MgO6H12I8 (P-1): calculated and measured properties

Density
- measured: 3.4 g/cm³ (single crystal)
- calculated, r2SCAN+rVV10: 3.69 g/cm³